According to PBEsol+SOC, Ag2MnSiSSe3 (Cm, monoclinic) has a maximum local spin moment of 4.164 μB and a magnitude of the largest atomic orbital magnetic moment of 0.007 μB. According to DFT-LDA, PuF3 (P6_3/mmc, hexagonal) has a maximum local spin moment of 4.701 μB. According to r2SCAN meta-GGA, Pb2Mn2STe3 (C2/m) (on the lattice of Pb2Cd2STe3) has a maximum local spin moment of 4.504 μB. At the HSE06 hybrid DFT level, MnHgBr2 (C2/m, monoclinic) (lattice parameters set to MnHgCl2 values) shows a maximum local spin moment of 4.503 μB. When FeCl2 (hexagonal, R-3m) is measured, the ordered moment is 4.4 μB (for Fe, neutron diffraction). At the HISS level, FeCl2 (P2_1, monoclinic) (remark: not the ground state) shows a maximum local spin moment of 3.712 μB. According to HSE06 hybrid DFT, double perovskite Ba2CuOsO6 (remark: doubtful: the run may have ended in a false, metastable or unconverged electronic or spin state) has a maximum local spin moment of 1.374 μB. According to HSE06 hybrid DFT, Ba3Tb2O5Cl2 (I4/mmm, tetragonal) ((110) plane strained biaxially by +1.2%) has a maximum local spin moment of 5.859 μB. At the r2SCAN+rVV10 level, MgV5O12 (C2, monoclinic) (under uniaxial strain of +2% in the [100] direction, other dimensions fixed) shows a maximum local spin moment of 2.061 μB.